DFT results

Q: What does DFT (r2SCAN) give for hexagonal SnMoScN in #187?
A: The electrical resistivity at 300 K is 34.3 μΩ·cm.

Q: What does DFT (r2SCAN) give for orthorhombic NiWB in #63?
A: The electrical resistivity at 300 K is 15.6 μΩ·cm.

Task: estimate the DFT (PBEsol) result for hexagonal Al3ZnMg3Ge2 in #189.
Answer: electrical resistivity at 300 K 21.9 μΩ·cm

Task: estimate the DFT (r2SCAN) result for hexagonal ordered W0.5Mo0.5C in #174.
Answer: electrical resistivity at 300 K 22.7 μΩ·cm

Q: What does DFT (PBEsol) give for rock-salt tantalum(IV) carbide ([110] axis strained by +4.5%, remaining dimensions unchanged)?
A: The electrical resistivity at 300 K is 20.7 μΩ·cm.
As measured, unstrained TaC (cubic (A1), Fm-3m) has a resistivity of 25 μΩ cm.

Task: estimate the DFT (PBEsol) result for Pt5Pd in P4/mmm.
Answer: electrical resistivity at 300 K 9.3 μΩ·cm

Q: What does DFT (PBEsol) give for trigonal Y3GeTe2 in #164?
A: The electrical resistivity at 300 K is 28.0 μΩ·cm.

Q: What does DFT (PBEsol) give for tetragonal CuAg2Pd5 in #139?
A: The electrical resistivity at 300 K is 4.7 μΩ·cm.

Q: What does DFT (r2SCAN) give for hexagonal Ir5Ni in #187 (using the NiCu5 cell parameters)?
A: The electrical resistivity at 300 K is 5.9 μΩ·cm.

Task: estimate the DFT (r2SCAN) result for hexagonal V3ZrB8 in #191.
Answer: electrical resistivity at 300 K 10.8 μΩ·cm

Task: estimate the DFT (PBEsol) result for orthorhombic Al2CoRu in #65.
Answer: electrical resistivity at 300 K 8.8 μΩ·cm

Task: estimate the DFT (PBEsol) result for tetragonal AlAgPd2 in #123.
Answer: electrical resistivity at 300 K 4.4 μΩ·cm

Q: What does DFT (PBEsol) give for orthorhombic VZrHf2N4 in #25 (using the Hf2ZrTaN4 cell parameters)?
A: The electrical resistivity at 300 K is 56.5 μΩ·cm.

Task: estimate the DFT (PBEsol) result for orthorhombic TiSiTaC3 in #44.
Answer: electrical resistivity at 300 K 23.7 μΩ·cm

Q: What does DFT (r2SCAN) give for tetragonal ordered TiTa0.5Nb0.5C2 in #99?
A: The electrical resistivity at 300 K is 20.6 μΩ·cm.

Task: estimate the DFT (PBEsol) result for trigonal Al8Sc3Ba in #156.
Answer: electrical resistivity at 300 K 50.4 μΩ·cm

Task: estimate the DFT (r2SCAN) result for orthorhombic VNbB2 in #26.
Answer: electrical resistivity at 300 K 14.9 μΩ·cm

Q: What does DFT (PBEsol) give for orthorhombic Rh2Lu2Sb in #71 (using the La2Rh2Sb cell parameters)?
A: The electrical resistivity at 300 K is 65.8 μΩ·cm.

Task: estimate the DFT (r2SCAN) result for CuZrGe in I4/mmm (on the lattice of CuTiGe).
Answer: electrical resistivity at 300 K 9.5 μΩ·cm

Task: estimate the DFT (PBEsol) result for tetragonal Ga5RuLa in #123.
Answer: electrical resistivity at 300 K 21.6 μΩ·cm

Task: estimate the DFT (r2SCAN) result for hexagonal Cu6NbTi2 in #191.
Answer: electrical resistivity at 300 K 20.1 μΩ·cm

Task: estimate the DFT (r2SCAN) result for orthorhombic AlVNb6 in #65.
Answer: electrical resistivity at 300 K 75.6 μΩ·cm

Task: estimate the DFT (PBEsol) result for MAX-phase V2CGe (under 6 GPa pressure).
Answer: electrical resistivity at 300 K 21.0 μΩ·cm
Measurements on V2CGe (P63/mmc) at ambient pressure find a resistivity of 36 μΩ cm (300 K).

Task: estimate the DFT (PBEsol) result for tetragonal Mo3Ta in #129.
Answer: electrical resistivity at 300 K 4.7 μΩ·cm

Task: estimate the DFT (r2SCAN) result for tetragonal Cu4Rh in #139.
Answer: electrical resistivity at 300 K 10.0 μΩ·cm

Q: What does DFT (PBEsol) give for tetragonal GaZr2Sb3 in #115?
A: The electrical resistivity at 300 K is 27.5 μΩ·cm.

Q: What does DFT (r2SCAN) give for rhombohedral HfTaC2 in #160?
A: The electrical resistivity at 300 K is 54.0 μΩ·cm.

Task: estimate the DFT (r2SCAN) result for trigonal Mo3Ta4Nb2 in #164.
Answer: electrical resistivity at 300 K 12.7 μΩ·cm

Task: estimate the DFT (r2SCAN) result for Ta2NbW3 in Cmmm.
Answer: electrical resistivity at 300 K 8.1 μΩ·cm

Q: What does DFT (PBEsol) give for orthorhombic Ag3Ir in #65 (using the IrRh3 cell parameters)?
A: The electrical resistivity at 300 K is 5.6 μΩ·cm.

Q: What does DFT (PBEsol) give for orthorhombic AlZnMg in #74?
A: The electrical resistivity at 300 K is 9.1 μΩ·cm.

Task: estimate the DFT (r2SCAN) result for TiSb2 in I4/mmm.
Answer: electrical resistivity at 300 K 38.4 μΩ·cm